Within GGA-PBEsol, an iodine substitutional on sulfur in a sheet of HfSSe (8.33% I-doped) is found to have a geometric thickness (center to center of the outermost atoms) of 3.564 Å, an avg. dopant–NN distance (3 neighbors) of 2.999 Å and a ΔA_atom/A_atom of 0.121 %.